Ca₆RhPt (Amm2), neutral calcium interstitial, 24-atom cell, from the pure elements by GGA-PBEsol -> formation energy 2.17 eV
CdAl₂SnO₆ (P3̄m1), neutral oxygen vacancy (next to 1 Al), 30-atom cell, from the pure elements by PBEsol+D3(BJ) (remark: doubtful: it includes the strain energy of another functional's geometry) -> formation energy 2.56 eV
TaW₂Mo (Fm3̄m), neutral tantalum vacancy, 32-atom cell, from the pure elements by HSE06 hybrid DFT (remark: doubtful: it includes the strain energy of another functional's geometry) -> formation energy 4.97 eV
Ta₂W₂SSe₇ (P3m1), neutral tantalum vacancy (site 1 of 2), 48-atom cell, from the pure elements by optB88-vdW (remark: doubtful: it includes the strain energy of another functional's geometry) -> formation energy 3.43 eV
TiRuO₃ (R3̄), neutral oxygen vacancy, 40-atom cell, from the pure elements by SevenNet-0 (machine-learned potential) (remark: doubtful: it relaxed to a cell whose proportions differ from the given one's by over 8%) -> formation energy 2.54 eV
GeSiC₃ (Cm), neutral carbon vacancy (site 3 of 6), 30-atom cell, from the pure elements by HSE06 hybrid DFT (remark: doubtful: it includes the strain energy of another functional's geometry) -> formation energy -1.69 eV
In8P6AsSb (Amm2), neutral Sb-on-In antisite (next to 1 As, 2 P and 1 Sb), 32-atom cell, from the pure elements by MACE-MPA-0 (machine-learned potential) -> formation energy 1.11 eV
BeHg₆Te₇ (R3), neutral tellurium interstitial, 28-atom cell, from the pure elements by r2SCAN meta-GGA -> formation energy 1.40 eV
Mg₂SnSiN₄ (P222₁), neutral nitrogen vacancy (next to 1 Si), 32-atom cell, from the pure elements by r2SCAN meta-GGA -> formation energy 3.43 eV
In₅GaP₂Sb₄ (Pmm2), neutral gallium on the phosphorus site (next to 2 Ga and 2 In), 24-atom cell, from the pure elements by r²SCAN+D3(BJ) -> formation energy 1.28 eV
CaMg₅La₂ (C2/m), neutral lanthanum vacancy, 32-atom cell, from the pure elements by HSE06 hybrid DFT (remark: doubtful: it includes the strain energy of another functional's geometry) -> formation energy 1.90 eV
G-phase Ti₆Ni₇Al₁₆, neutral nickel on the titanium site, 29-atom cell, from the pure elements by GGA-PBEsol -> formation energy 0.79 eV
U₂W (I4/mmm), neutral uranium on the tungsten site, 27-atom cell, W-rich by HSE06 hybrid DFT (remark: doubtful: it includes the strain energy of another functional's geometry) -> formation energy -0.45 eV
TiTaAl₄ (I4̄m2), neutral nitrogen in an interstitial position, 24-atom cell, from the pure elements by PET-OMAD-S (machine-learned potential) -> formation energy -1.22 eV
silver gallium selenide (P4̄m2), neutral silver on the selenium site, 32-atom cell, from the pure elements by PET-OMat-S (machine-learned potential) -> formation energy 2.26 eV
Sr₂AuBiO₆ (C2/m), neutral gold vacancy, 50-atom cell, from the pure elements by r2SCAN meta-GGA -> formation energy 5.32 eV